Calculated properties

We ran HSE06 on beta-strontium orthosilicate (space group P21/c, no. 14) and found that its calculated band gap is 6.3 eV.

When Bi3S6Sb (space group P21/m, no. 11) is calculated with HSE06, the calculated band gap is 1.5 eV.

We ran r²SCAN+rVV10 on SSe8 (space group C2, no. 5) and found that its calculated band gap is 1.1 eV.

When As8Pd3Pt (space group P21/c, no. 14) is calculated with r²SCAN+rVV10, the calculated band gap is 0.0 eV.

When BePo (space group P63mc) is calculated with G0W0 with spin-orbit coupling, the calculated band gap is 2.0 eV.

We ran HSE06 on Al3C3Sc (space group P63/mmc, no. 194) and found that its calculated band gap is 0.8 eV.

We ran HSE06 on NaCdAlAs2 (space group Cmc21) and found that its calculated band gap is 1.2 eV.

We ran HSE06 on O3PtSr (space group Pbca, no. 61) and found that its calculated band gap is 3.6 eV.